Simulation summary

Q: What does PBE0-D3(BJ)//ωB97X-D3(BJ) give for the gas-phase dissociative electron attachment e⁻ + Se(NH2) → Se⁻ + NH2 (remark: not checked against measurements)?
A: The thermodynamic threshold energy at 0 K is 0.80 eV.

Task: estimate the ωB97M-V//ωB97X-D3(BJ) result for gaseous ReS⁺ (quintet, cation of: rhenium monosulfide) (remark: the triplet is spin-contaminated, so the true gap may differ much).
Answer: electronic energy difference (triplet minus quintet) 0.22 eV